DFT results

Randomly distributed Zr_Mo substitutional defects in Mo [Im-3m] (c = 12.0/100 per lattice site, no phonons, direction-averaged) was studied in r²SCAN + Kubo-Greenwood on PBEsol geometries, where its residual resistivity equals 12.0 μΩ cm and its residual resistivity per defect concentration equals 1.0 μΩ cm per % of sites.

SiH$_2$Cl* on CsCl-structured RuSi(110), Ru/Si-terminated, precovered with 12.3 O nm⁻² (supercell area of 0.97 nm²) was studied in r²SCAN+rVV10//rev-vdW-DF2 (remark: the same calculation in rev-vdW-DF2 missed its lab check on clean surfaces; the surface itself rearranges; the layer rearranges into a lower form than its reference; the search may have missed a lower arrangement of the layer; may include a further rebuilding of the surface), where its formation energy (against SiH4(g), HCl(g) and H2(g)) equals -1.12 eV and its change in adsorption energy from the clean surface (positive if weaker) equals 1.26 eV.

CaTiO$_3$ (perovskite, 8 f.u. cell, 1 In in place of Ti, 1 F in place of O) (stress-free P1 structure, lowest-energy arrangement identified) was studied in HSE06 on r²SCAN+rVV10 geometries (remark: not checked against measurements), where its calculated band gap equals 3.85 eV.

Within hybrid DFT (HSE06), substitutional C on the O site paired with substitutional Y on the Hf site (CO–YHf) in polar orthorhombic HfO$_2$ [Pca2$_1$] (minimum-energy configuration at every charge state) (remark: the supercell may bias an open shell's anisotropy; not checked against measurements) is found to have a slope of the formation energy with tensile biaxial strain in the (001) plane (charge 0) of -386 meV/% and a slope of the formation energy with tensile strain under uniaxial stress along [100] (charge 0) of -134 meV/%.

Within r²SCAN+rVV10, the etch step (*O)Si(OH)3 + H2O(g) + H2O(g) → *OH + H2O(g) + Si(OH)4(g) (H2O breaking the last Si-O back bond, with a second H2O as the proton's relay; once the site has reacted with 2 H2O) on (10-10) face of α-quartz SiO$_2$ carrying 7.6 vicinal silanol groups per nm² (cell area 1.31 nm²) (remark: other bonds change too) is found to have a calculated gap of the thin slab with its surface states (after the step, with any gaseous product gone) of 6.33 eV.

Within DFT (PBEsol), atomic carbon adsorbed on the (111) surface of Rh [Fm-3m] (step-bound C* with 1 Rh of the edge row in its first shell, 1 C* per 8.0 Å of close-packed B step (triangular microfacet), unreconstructed vicinal (332), 12.3 Å terraces) (remark: not checked against measurements; on a coarse k-mesh; may be a saddle) is found to have an energy above its best site at the step of 2.36 eV.

NiGe [Pnma] (MnP-type phase, lattice parameters b < a < c, shear deformation in the (010)[001] system with relaxation of the other stresses) was studied in RPBE, where its true shear stress (at 11.4% shear strain) equals 4.55 GPa, its true shear stress (at 11.8% shear strain) equals 4.49 GPa, its true shear stress (at 12.2% shear strain) equals 4.33 GPa and its true shear stress (at 14% shear strain) equals 3.44 GPa.

Al2Sc [Fd-3m] was studied in RPBE on rescaled r²SCAN geometries (remark: not checked against measurements), where its bulk ballistic conductance per area at 300 K (along [001]) equals 0.523 ×10¹⁵ S/m².

an isolated slab with 6 metal-atom layers built from bulk ferroelectric Pca21 ZrO$_2$ in the (100) orientation (c-axis polarization, substitution of 2 F for one O on both sides of the slab (2 per side, cell area 26 Å²)) was studied in HSE06 on r²SCAN+rVV10 geometries (remark: not checked against measurements; the bare film is only metastable), where its energy change from the bare film (per O replaced by 2 F, taking up HF and giving off H2O, negative if favorable) equals -1.991 eV and its change in ionisation energy from the bare film (from the bulk band edge, mean of both faces) equals 1.70 eV.

Substitutional Mn on the Ga site paired with the Ga vacancy (MnGa–VGa) in GaN (charge +1, spin 2, about C1 symmetry, nucleus: Ga with 4 N at 1.93 to 1.94 Å, 4.53 Å from the atom with the most spin) was studied in PBEsol on HSE06 geometries (remark: a state with opposed spins is lower; the ground state is unsure; the isotropic part lacks core polarization), where its isotropic ⁶⁹Ga hyperfine coupling a equals -20.3 MHz and its axial ⁶⁹Ga hyperfine coupling b (A∥ = a + 2b) equals -0.50 MHz.

one cesium atom on an unsupported InSe monolayer with one selenium vacancy on the upper side was studied in rev-vdW-DF2 on r²SCAN+rVV10 geometries (remark: not checked against measurements; may not be converged), where its barrier to pass through the sheet from where it lands (from above) equals 2.99 eV and its barrier to pass through the sheet from where it lands (from below) equals 3.15 eV.

Within LAK on r²SCAN geometries, InGaZnO4 (R3m) with La on 11.1% of the Zn sites (1.4×10²¹ cm⁻³) (crystal with Ga and Zn in separate layers, periodic array of neutral dopants, at the undoped r2SCAN lattice, no spin-orbit coupling) (remark: not checked against measurements) is found to have a Fermi level above the conduction band edge of 1.266 eV.

Within r²SCAN molecular dynamics, the N recoil in Si$_2$N$_2$O (sinoite (c < b < a), bonded to 3 Si, 200-atom model, 0 K, kick ~3° from [001], 63° from aiming at a bonded neighbour, trajectory line 0.2 Å from the N atom 4.8 Å ahead) is found to have a farthest excursion of the struck atom (after a recoil of 11.9 eV) of 1.43 Å, a farthest excursion of the struck atom (after a recoil of 14.3 eV) of 1.59 Å, a farthest excursion of the struck atom (after a recoil of 17.2 eV) of 1.77 Å, a farthest excursion of the struck atom (after a recoil of 20.6 eV) of 1.91 Å, a farthest excursion of the struck atom (after a recoil of 24.8 eV) of 2.01 Å and a farthest excursion of the struck atom (after a recoil of 29.7 eV) of 2.09 Å.

Within DFT (r2SCAN), an O atom (bonded to 4 In; 2.74 Å from the defect) at interstitial H (charge -1; as H on metal; nearest metals In at 1.9 Å, In at 2.0 Å, Zn at 2.9 Å, In at 3.1 Å and In at 3.1 Å) in amorphous In-Zn oxide (In:Zn = 2:1) (remark: such values missed their lab check; a learned potential made the glass; usually not the lowest form at this charge) is found to have a quadrupole coupling C_Q of ¹⁷O of 1.70 MHz and a field-gradient asymmetry η of 0.75.

Within DFT (r2SCAN), substitutional Li on the Zn site paired with interstitial F (Li$_{Zn}$–F$_{i}$) in ZnGaInO$_4$ [P2/m] (ordered cation arrangement, net magnetization 1 μB (q = -1), 0 μB (q = -2)) (remark: the pair isn't bound at some charges; from an extrapolated curve; such values missed their lab check) is found to have a relaxation energy (charge -1, from the geometry of charge -2) of 0.57 eV and a Huang Rhys factor (charge -1, from the geometry of charge -2) of 21.

The recoil ejection of O from the surface of pristine Cu$_2$O(111) (O recoil perpendicular to and away from the surface, site 0.01 Å below the outermost atom, 3 O–Cu surface bonds, cell area 1.24 nm², 0 K) was studied in DFT (r2SCAN), where its mean length of its O-Cu bonds to the surface (before the kick) equals 1.81 Å, its Bader charge of the kicked O (before the kick) equals -1.03 e and its mean Bader charge of the Cu bonded to it (before the kick) equals 0.60 e.